Q: What does HSEsol give for Mg$_{3}$Zn$_{3}$S$_{4}$Se$_{2}$ (P3m1) (constrained to the Cd$_{3}$Zn$_{3}$S$_{4}$Se$_{2}$ lattice)?
A: The calculated direct band gap is 2.494 eV.

Q: What does PET-OMat-S (machine-learned potential) give for TaCu2Al (P4/mmm)?
A: The elastic tensor component C$_{44}$ is 120.1 GPa, the Poisson's ratio (Hill) is 0.314, the longitudinal wave velocity of the polycrystalline aggregate is 4.889 km/s, the transverse acoustic velocity v$_{T}$ in polycrystalline form is 2.548 km/s and the Debye temperature (elastic) is 352.1 K.

Q: What does r²SCAN give for InGa$_{6}$As$_{7}$ (I$\bar{4}$m2)?
A: The volume per atom is 24 Å³/atom.

Q: What does PBEsol+DMFT give for Nb$_{2}$PtAu (P4/mmm)?
A: The largest long-lived d-shell local moment in the paramagnetic state is 0.101 μB, the max. instantaneous d moment is 1.738 μB and the quasiparticle mass enhancement factor m*/m$_{b}$ is 1.094.

Task: estimate the r²SCAN result for Cs$_{2}$OsO$_{2}$F$_{4}$ (C2/m) (-1.2% axial strain in the [001] direction).
Answer: volume per atom 19 Å³/atom

Task: estimate the PBEsol result for Mg$_{2}$ZnO$_{3}$ (Cc) (+2.4% biaxial strain in (001), no Poisson relaxation).
Answer: static relative permittivity 8

Q: What does DD-r²SCANH give for BeZn$_{3}$S$_{2}$Se$_{2}$ (R3m)?
A: The calculated E$_{gap}$ is 3.5 eV.

Task: estimate the HSE06 result for Na$_{3}$HF$_{2}$ (P$\bar{3}$m1).
Answer: volume per atom 13 Å³/atom

Q: What does HSE06 give for AgNb3O8 (C2/c)?
A: The theoretical density is 5.656 g/cc, the mean nearest-neighbor separation is 1.901 Å, the cell parameter a is 9.745 Å, the lattice constant b is 12.00 Å, the c is 5.168 Å and the β (conventional cell) is 90.97 deg.

Q: What does r²SCAN give for BaNbP2O8 (C2/m)?
A: The cell parameter a is 8.418 Å, the lattice constant b is 5.320 Å, the c is 7.859 Å, the theoretical density is 3.979 g/cc, the mean nearest-neighbor separation is 1.673 Å and the β (conventional cell) is 94.72 deg.

Q: What does r²SCAN give for ScInN2 (P2/m)?
A: The ⟨d$_{NN}$⟩ (In site, 6-fold coordination) is 2.316 Å.

Q: What does SG4 give for TiPd5Zn (P4/mmm)?
A: The density of states N(E) averaged over approximately E$_{F}$ ± 0.2 eV is 0.749 states/eV per atom.